DFT results

Formula; Space group; Case; lab value; Method; Remark; Result
monoclinic TaVSe5; Pm; -; -; PBE; doubtful; unit cell dimension a 7.365 Å
Zn8S3Se5; R3m; -; -; r2SCAN; -; "unit cell dimension a 3.932 Å; unit cell dimension c 77.09 Å; ρ 4.894 g/cc; mean nearest-neighbour distance 2.387 Å"
Cd4As2Se; P-6m2; -; -; r2SCAN; -; "unit cell dimension a 4.568 Å; unit cell dimension c 11.45 Å; ρ 5.444 g/cc; mean nearest-neighbour distance 2.585 Å"
tetragonal HfZr2TiO8; P-4m2; under 16 GPa; -; PBE; -; "unit cell dimension a 3.496 Å; unit cell dimension c 10.12 Å; ρ 7.211 g/cc; mean nearest-neighbour distance 2.022 Å; minimum distance from Zr to its nearest neighbors 2.032 Å; longest Zr bond length in the first coordination shell 2.043 Å"
orthorhombic Co5Pd; Amm2; -; -; PBEsol; -; "unit cell dimension a 8.115 Å; length of lattice vector b 2.541 Å; unit cell dimension c 12.99 Å; ρ 9.945 g/cc; mean nearest-neighbour distance 2.436 Å; minimum distance from Co to its nearest neighbors 2.393 Å"
Mg16Sc6Co7; Fm-3m; -; -; PBE; -; unit cell dimension a 12.87 Å
monoclinic zirconium tetrabromide; P2/c; (001)-plane biaxial strain: +3%; unstrained ZrBr4 (Pa-3): density 3.98 g/cm³; r2SCAN+D3(BJ); -; "unit cell dimension a 6.902 Å; length of lattice vector b 8.037 Å; unit cell dimension c 6.536 Å; ρ 4.009 g/cc; mean nearest-neighbour distance 2.551 Å; minimum distance from Br to its nearest neighbors 2.481 Å"
monoclinic Na2AgBi3S6; C2/m; (001)-plane biaxial strain: +1%; -; PBE; -; "unit cell dimension a 21.18 Å; length of lattice vector b 4.094 Å; unit cell dimension c 7.067 Å; ρ 5.601 g/cc; mean nearest-neighbour distance 2.851 Å; minimum distance from Na to its nearest neighbors 2.900 Å"
rhombohedral tin dioxide; R32; -; SnO2 (cassiterite, P42/mnm): density 6.95 g/cm³ (single crystal); PBE; -; "unit cell dimension a 9.508 Å; unit cell dimension c 9.307 Å; ρ 3.091 g/cc; mean nearest-neighbour distance 1.962 Å; minimum distance from Sn to any other atom 1.956 Å"
monoclinic Pb2CGe; Cm; (100)-plane biaxial strain: -2%; -; PBEsol; -; "unit cell dimension a 14.09 Å; length of lattice vector b 3.549 Å; unit cell dimension c 11.24 Å; ρ 8.941 g/cc; mean nearest-neighbour distance 2.407 Å; minimum distance from C to its nearest neighbors 2.227 Å"
HfGeSi2O8; Pmmm; +2.4% uniaxial strain along [100]; -; PBE; -; "unit cell dimension a 2.950 Å; length of lattice vector b 6.341 Å; unit cell dimension c 6.316 Å; ρ 6.119 g/cc; mean nearest-neighbour distance 1.867 Å; minimum distance from Ge to its nearest neighbors 1.817 Å"
cubic Ca2AuN; Fm-3m; under 7.5 GPa; -; r2SCAN; -; "unit cell dimension a 6.522 Å; ρ 6.971 g/cc; mean nearest-neighbour distance 2.824 Å; minimum distance from Ca to its nearest neighbors 2.824 Å; longest Ca bond length in the first coordination shell 2.824 Å; volumetric change -8.414 %"
monoclinic SnGe3Te4; C2/m; -; -; r2SCAN; -; "unit cell dimension a 14.23 Å; length of lattice vector b 4.294 Å; unit cell dimension c 7.458 Å; ρ 6.272 g/cc; mean nearest-neighbour distance 2.976 Å; β (conventional cell) 100.2 deg"
trigonal TiTa3Co8; P3m1; +1.5% [0001] uniaxial strain; -; LDA; -; "unit cell dimension a 4.624 Å; unit cell dimension c 7.686 Å; ρ 12.39 g/cc; mean nearest-neighbour distance 2.440 Å; minimum distance from Co to its nearest neighbors 2.295 Å; longest Co bond length in the first coordination shell 2.353 Å"
orthorhombic Ag11CuSn4; Fmm2; (010)-plane biaxial strain: +3%; -; r2SCAN; -; "unit cell dimension a 9.837 Å; length of lattice vector b 11.57 Å; unit cell dimension c 10.71 Å; ρ 9.394 g/cc; mean nearest-neighbour distance 2.870 Å; minimum distance from Ag to its nearest neighbors 2.832 Å"
hexagonal Ni6BSi2; P-62m; +0.8% [0001] uniaxial strain; unstrained Ni6BSi2 (Fe2P type, P-62m): a = 6.105, c = 2.895 Å; PBEsol; -; "unit cell dimension a 6.059 Å; unit cell dimension c 2.827 Å; ρ 7.744 g/cc; mean nearest-neighbour distance 2.213 Å; minimum distance from Ni to its nearest neighbors 2.051 Å; longest Ni bond length in the first coordination shell 2.827 Å"